Computed values

| Compound | System | Theory | Remark | Orders of magnitude by which uptake on Mo(110) is faster than on HfO2 at 150 °C | Orders of magnitude by which uptake on Mo(110) is faster than on HfO2 at 250 °C | Orders of magnitude by which uptake on Mo(110) is faster than on HfO2 at 350 °C |
|---|---|---|---|---|---|---|
| clean Mo(110) vs. amorphous HfO2 with 6.7 OH/nm² | initial uptake of tetrakis(dimethylamido)hafnium after the inhibitor pyridine (100 Pa; a full layer wherever it stays), precursor at 10 Pa | transition-state theory on optB88-vdW//r²SCAN+rVV10 (no better than guessing on published processes) | r2SCAN+rVV10 missed its lab check on sticking probabilities; first steps on ideal surfaces, not a film's selectivity; one patch of a glass that a learned potential made; this approach missed its lab check on selectivity | -25.1 | -22.3 | -20.3 |